Computed values

Formula & Case & Theory & Remark & Bader charge of the Al atom [e] & Total Bader charge of the ligands [e] & Outward displacement of the Al atom [Å] & Length of the Al atom's shortest bond to the surface [Å] & Number of the Al atom's remaining bonds to the surface \\
\hline
a-Al₂O₃ surface, F surface density 7.2 nm⁻² & top Al atom (originally bonded to 2 O and 2 F) carrying 3 C2H5 (the surface has 3 F fewer), simulation cell with a 1.11 nm² cross-section parallel to the surface & r2SCAN+rVV10 & a state may be metastable; one patch of a glass that a learned potential made; the surface is metastable, as it has a lower form & 2.41 & -2.31 & 0.92 & 1.85 & 1 \\
α-AlF3(01-12) at its fivefold site & top Al atom (originally bonded to 5 F) carrying 3 Cl (the surface has 3 F fewer), 1.92 nm² cell & r2SCAN+rVV10 & a state may be metastable & 2.55 & -2.41 & 2.41 & 1.76 & 2 \\
AlOF in the amorphous phase & top Al atom (originally bonded to 4 F and 2 O) carrying 3 CH3 (the surface has 3 F fewer), for a reconstructed variant of the surface, lateral cell area 1.39 nm² & r2SCAN+rVV10 & a state may be metastable; one site of one small amorphous model & 2.43 & -2.28 & 2.05 & 1.79 & 1 \\